Within LAK on r2SCAN geometries, the O atom (of those within 4 Å) whose 1s level changes most at an O vacancy holding one H (charge +1) in underdense amorphous InGaZnO4 of density 5.24 g/cm³ (remark: such values missed their lab check; a learned potential made the glass; some sites aren't minima in HSE06; some sites include a lasting rearrangement of the glass) is found to have a ¹⁷O NMR quadrupolar coupling magnitude abs(C_Q), averaged over 24 sites of 4.02 MHz, a smallest magnitude of C_Q = e²qQ/h for ¹⁷O among 24 sites of 1.87 MHz, a maximum magnitude of the ¹⁷O quadrupolar coupling constant C_Q over 24 sites of 6.16 MHz, a SD (1σ) of abs(C_Q) for ¹⁷O over 24 sites of 1.14 MHz, a mean magnitude of the ¹⁷O quadrupolar coupling constant C_Q over the 5 sites coordinated by 1 Ga and 2 Zn of 4.52 MHz and a size of the quadrupole coupling C_Q of ¹⁷O (mean over the 6 sites where it's bonded to 1 In, 1 Ga and 1 Zn) of 4.73 MHz.